Simulation summary

NaAgC₂ in P4/mmm
functional: optB86b-vdW
mean atomic volume: 18.2 Å³ per atom

CoNi3Pd2 in P3m1, on the lattice of CoNi3Cu2
functional: DFT (PBEsol)
net magnetic moment μ: 0.65 μB/atom

CsNaZrF6 in P312
functional: r2SCAN meta-GGA
ΔHf: -3.64 eV atom⁻¹

BaAuGa₂Si in I4mm
functional: r2SCAN meta-GGA
N(E) within ~0.2 eV of EF: 0.393 states/eV per atom
free-carrier plasma energy averaged over all directions: 4.638 eV
in-plane Drude plasma frequency: 5.134 eV
c-axis unscreened plasma energy: 3.437 eV
direction-averaged ρλ: 17.40 10⁻¹⁶ Ω m²
basal-plane ρλ: 14.02 10⁻¹⁶ Ω m²

gold(III) phosphate in I4̄
functional: DFT-LDA
calculated lowest direct band-gap energy E_dir: 2.096 eV

Cs2Li2Cd2Te3Se in C2
functional: r2SCAN meta-GGA
hole effective mass (harmonic mean over directions): 0.635 m₀
highest zone-center phonon frequency of the computed cell: 303.4 cm-1
ΔE_mix vs. I4̄m2 CsLiCdTe₂ and I4̄m2 CsLiCdSe₂: 7.066 meV atom⁻¹

MgSnBr₆ in R3̄
functional: HSE06 hybrid DFT
calculated lowest direct band-gap energy E_dir: 2.286 eV

In2Al2N3As in Cm
functional: HISS+SOC
remark: doubtful
calculated Eg: 0.38 eV

Sc2CrAuC in P4/mmm, at 4 GPa
functional: DFT (PBEsol)
mean atomic volume: 14.9 Å³ per atom

CaCdAsCl in R3̄m
functional: PET-OMAD-S+D3(BJ) (machine-learned potential)
isotropic shear modulus μ (Hill approximation): 24.14 GPa
Hill Young's modulus EH: 62.07 GPa
elastic tensor component C11: 93.97 GPa
elastic tensor component C12: 45.08 GPa
elastic tensor component C13: 35.80 GPa
elastic tensor component C33: 47.35 GPa

HfRuRhGa in F4̄3m
functional: PET-OMat-S (machine-learned potential)
mean atomic volume: 15.4 Å³ per atom

InAl₄Sb₂P₃ in Cm
functional: r2SCAN+SOC
ΔHf: -0.45 eV atom⁻¹

BaZnSnSi2 in I-4m2
functional: r2SCAN meta-GGA
ΔHf: -0.16 eV atom⁻¹

InGa₄P₂As₃ in R3m, (0001) in-plane biaxial strain of +2.4%, no out-of-plane cell relaxation
functional: HSE06 hybrid DFT
calculated lowest direct band-gap energy E_dir: 1.028 eV
ΔE vs. the undeformed cell: 14.36 meV atom⁻¹
mean in-plane stress σ∥ (positive = tensile): 3.952 GPa

RbTlCuAuI₄ in C2, uniaxially strained by +1% along [100]
functional: DFT (PBEsol)
mean atomic volume: 37.3 Å³ per atom

YInCu₂O₄ in P6̄m2, 2/2 superlattice
functional: DFT (PBEsol)
average electron effective mass: 0.59 m₀

ZrTiOSe in P6̄m2
functional: BEEF-vdW
ΔHf: -1.62 eV atom⁻¹

ZrIrLiAl in F-43m
functional: DFT (PBEsol)
elastic tensor component C44: 83.21 GPa
ν_VRH: 0.302
longitudinal wave speed cL in a polycrystal: 5.241 km/s
vt (polycrystal): 2.792 km/s
Debye temperature ΘD from the average sound velocity: 373.6 K

Sr₄AgAs in P2/m, with the lattice vectors of Ba₄AgAs
functional: rVV10
remark: without LO-TO splitting
highest phonon wavenumber at q = 0 (without LO–TO splitting): 127 cm-1

MoRh₂Al in P4/mmm
functional: r2SCAN meta-GGA
mass density: 9.857 g/cm3
avg. NN distance rNN: 2.604 Å
unit-cell edge length a: 2.820 Å
lattice parameter c: 6.964 Å
mean distance d_avg of the 12 nearest atoms from the Mo site: 2.767 Å

Sr₂Ag in I4/mmm
functional: r2SCAN meta-GGA
ΔHf: -0.16 eV atom⁻¹

Sc2PO in R-3m
functional: N12
ΔHf: -2.07 eV atom⁻¹

In₂Sn in C2/m
functional: DFT (PBEsol)
remark: doubtful
N(E) within ~0.2 eV of EF: 0.444 states/eV per atom

YRu in P6₃/mmc
functional: optPBE-vdW
remark: without LO-TO splitting
highest phonon wavenumber at q = 0 (without LO–TO splitting): 303 cm-1